First-principles data

Within r2SCAN-D4//ωB97X-D3(BJ), dissociative electron capture by gaseous ReOCl to give ReO⁻ and atomic chlorine (remark: not checked against measurements) is found to have a thermochemical threshold energy at 0 K of 3.47 eV.
the gas-phase dissociative electron attachment e⁻ + SiClBrI2 → SiClBrI⁻ + I was studied in r2SCAN-D4//ωB97X-D3(BJ) (remark: not checked against measurements), where its thermochemical threshold energy at 0 K equals -0.10 eV.
Within CCSD(T)//ωB97X-D3(BJ), F-atom loss on electron ionization of gaseous CF4 (products: CF3⁺ + F + 2 e⁻) is found to have a thermochemical threshold energy at 0 K of 14.60 eV.
Within r2SCAN-D4//ωB97X-D3(BJ), electron-impact dissociative attachment of CoCl3 gas forming CoCl2 and Cl⁻ (remark: not checked against measurements) is found to have a thermochemical threshold energy at 0 K of -1.04 eV.
the gas-phase dissociative ionization e⁻ + In(iPr)3 → In(iPr)2⁺ + iPr + 2 e⁻ was studied in PBE0-D3(BJ)//ωB97X-D3(BJ) (remark: not checked against measurements), where its thermochemical threshold energy at 0 K equals 7.58 eV.
Within r2SCAN-D4//ωB97X-D3(BJ), the gas-phase dissociative ionization e⁻ + GaCl3(thf) → GaCl2(thf)⁺ + Cl + 2 e⁻ (thf: tetrahydrofuran) (remark: not checked against measurements) is found to have a thermochemical threshold energy at 0 K of 10.83 eV.
Within CCSD(T)//ωB97X-D3(BJ), the gas-phase ion-pair formation e⁻ + GaCl2(NMe2) → GaCl2⁻ + NMe2⁺ + e⁻ (remark: not checked against measurements; a ground state's spin is unsure; the ion is taken intact, though it has a lower isomer) is found to have a thermochemical threshold energy at 0 K of 9.18 eV.
electron-impact dissociative attachment of SiCl2Br2 gas forming SiCl2Br and Br⁻ was studied in CCSD(T)//ωB97X-D3(BJ) (remark: not checked against measurements), where its thermochemical threshold energy at 0 K equals 0.59 eV.
Within r2SCAN-D4//ωB97X-D3(BJ), the gas-phase dissociative ionization e⁻ + GeCl2(OMe) → GeCl2⁺ + OCH3 + 2 e⁻ (remark: not checked against measurements) is found to have a thermochemical threshold energy at 0 K of 11.69 eV.
Within PBE0-D3(BJ)//ωB97X-D3(BJ), the gas-phase dissociative electron attachment e⁻ + SbH3 → SbH2⁻ + H (remark: not checked against measurements) is found to have a thermochemical threshold energy at 0 K of 1.41 eV.
Within PBE0-D3(BJ)//ωB97X-D3(BJ), the gas-phase dissociative electron attachment e⁻ + Ru(iPrCp)2 → Ru(iPrCp)⁻ + iPrCp (remark: not checked against measurements; a ground state's spin is unsure) is found to have a thermochemical threshold energy at 0 K of 5.37 eV.
Within B2GP-PLYP-D3(BJ)//ωB97X-D3(BJ), the gas-phase dissociative electron attachment e⁻ + Sc(SiMe3)Cl2 → Sc(SiMe3)Cl + Cl⁻ (remark: not checked against measurements) is found to have a thermochemical threshold energy at 0 K of 1.81 eV.
F-atom loss on electron ionization of gaseous VO2F (products: VO2⁺ + F + 2 e⁻) was studied in ωB97M-V//ωB97X-D3(BJ) (remark: not checked against measurements), where its thermochemical threshold energy at 0 K equals 14.29 eV.
the gas-phase dissociative ionization e⁻ + Mo(C2H4)(CO)4 → Mo(C2H4)(CO)3 + CO⁺ + 2 e⁻ was studied in ωB97M-V//ωB97X-D3(BJ) (remark: not checked against measurements), where its thermochemical threshold energy at 0 K equals 15.72 eV.
the gas-phase ion-pair formation e⁻ + BEt → B⁻ + C2H5⁺ + e⁻ was studied in r2SCAN-D4//ωB97X-D3(BJ) (remark: not checked against measurements), where its thermochemical threshold energy at 0 K equals 11.20 eV.
the gas-phase dissociative ionization e⁻ + AlMe2(OEt) → AlMe2⁺ + OEt + 2 e⁻ was studied in ωB97M-V//ωB97X-D3(BJ) (remark: not checked against measurements; a structure keeps a stray imaginary mode), where its thermochemical threshold energy at 0 K equals 11.01 eV.
the gas-phase dissociative electron attachment e⁻ + AlMe3(SMe2) → AlMe3⁻ + Me2S was studied in ωB97M-V//ωB97X-D3(BJ) (remark: not checked against measurements), where its thermochemical threshold energy at 0 K equals 0.90 eV.
the gas-phase ion-pair formation e⁻ + Ti(OEt)4 → Ti(OEt)3⁺ + OEt⁻ + e⁻ was studied in r2SCAN-D4//ωB97X-D3(BJ) (remark: not checked against measurements), where its thermochemical threshold energy at 0 K equals 8.76 eV.
Within PBE0-D3(BJ)//ωB97X-D3(BJ), the gas-phase dissociative electron attachment e⁻ + Mo(NtBu)2Cl2 → Mo(NtBu)Cl2 + NtBu⁻ (remark: not checked against measurements; the double hybrid and the other functionals disagree) is found to have a thermochemical threshold energy at 0 K of 4.09 eV.
the gas-phase dissociative electron attachment e⁻ + BCl2(OMe) → BCl(OMe) + Cl⁻ was studied in PBE0-D3(BJ)//ωB97X-D3(BJ) (remark: not checked against measurements), where its thermochemical threshold energy at 0 K equals 1.55 eV.
the gas-phase dissociative ionization e⁻ + AlMe3(thf) → AlMe3 + THF⁺ + 2 e⁻ (thf: tetrahydrofuran) was studied in ωB97M-V//ωB97X-D3(BJ) (remark: not checked against measurements), where its thermochemical threshold energy at 0 K equals 10.20 eV.
the process TeHI(g) + e⁻ → TeH(g) + I⁺(g) + 2e⁻ was studied in PBE0-D3(BJ)//ωB97X-D3(BJ) (remark: not checked against measurements), where its thermochemical threshold energy at 0 K equals 12.01 eV.
the gas-phase dissociative ionization e⁻ + SiCl3(OMe) → SiCl3 + OCH3⁺ (rearranged) + 2 e⁻ was studied in PBE0-D3(BJ)//ωB97X-D3(BJ) (remark: not checked against measurements), where its thermochemical threshold energy at 0 K equals 12.07 eV.
Within CCSD(T)//ωB97X-D3(BJ), the OH⁺ + MnO(OH) + 2e⁻ fragmentation channel of gas-phase MnO(OH)2 under electron impact (remark: not checked against measurements; some of this molecule's thresholds have a large triples correction; spin-contaminated) is found to have a thermochemical threshold energy at 0 K of 16.34 eV.
the gas-phase dissociative ionization e⁻ + AlMeCl → AlCl⁺ + CH3 + 2 e⁻ was studied in ωB97M-V//ωB97X-D3(BJ) (remark: not checked against measurements), where its thermochemical threshold energy at 0 K equals 10.61 eV.
Within CCSD(T)//ωB97X-D3(BJ), the gas-phase dissociative ionization e⁻ + Hmmp → CH3OCHC(CH3)2OH + H⁺ + 2 e⁻ (parent molecule: 1-methoxy-2-methyl-2-propanol) is found to have a thermochemical threshold energy at 0 K of 17.70 eV.
the gas-phase dissociative ionization e⁻ + HfCl3(OSiMe3) → HfCl3 + OSiMe3⁺ (rearranged) + 2 e⁻ was studied in ωB97M-V//ωB97X-D3(BJ) (remark: not checked against measurements), where its thermochemical threshold energy at 0 K equals 12.13 eV.
electron-impact ion-pair formation from gas-phase HOCH2CH2OH yielding rearranged CH2CH2OH⁺ and the OH⁻ anion (parent molecule: ethylene glycol) was studied in CCSD(T)//ωB97X-D3(BJ) (remark: not checked against measurements), where its thermochemical threshold energy at 0 K equals 8.68 eV.
Within B2GP-PLYP-D3(BJ)//ωB97X-D3(BJ), the process IrHF(g) + e⁻ → IrH(g) + F⁺(g) + 2e⁻ (remark: not checked against measurements; a ground state's spin is unsure) is found to have a thermochemical threshold energy at 0 K of 21.23 eV.
the gas-phase dissociative ionization e⁻ + FeCpH(CO) → FeCpH + CO⁺ + 2 e⁻ was studied in r2SCAN-D4//ωB97X-D3(BJ) (remark: not checked against measurements), where its thermochemical threshold energy at 0 K equals 15.43 eV.
Within CCSD(T)//ωB97X-D3(BJ), the process RuH3(g) + e⁻ → RuH2(g) + H⁺(g) + 2e⁻ (remark: not checked against measurements) is found to have a thermochemical threshold energy at 0 K of 16.17 eV.
F-atom loss on electron ionization of gaseous MoF2Cl2 (products: MoFCl2⁺ + F + 2 e⁻) was studied in CCSD(T)//ωB97X-D3(BJ) (remark: not checked against measurements), where its thermochemical threshold energy at 0 K equals 13.65 eV.